DFT results

compound  system  method  remark  log10 of the forward rate constant in s⁻¹ at 200 °C  log10 of the forward rate constant in s⁻¹ at 300 °C  log10 of the forward rate constant in s⁻¹ at 400 °C  log10 kb (s⁻¹ per site, unit coverages) at 300 °C  log10 of the reactive uptake coefficient at 300 °C, excluding site blocking by the layer
conversion of adsorbed N2O to adsorbed NO plus adsorbed nitrogen on Ru(0001) covered beforehand by 2.9 TMM per nm²  1.02 nm² cell, tmm: trimethylenemethane  harmonic transition-state theory on rev-vdW-DF2  this method missed its lab check on clean surfaces' barriers  10.9  11.3  11.5  -6.5  0.0